DFT results

TiTa3 (space group R3m, no. 160); isotropic Eliashberg theory in PBEsol, with spin-orbit coupling; isotropic Migdal–Eliashberg critical temperature including the spin-orbit interaction 9.7 K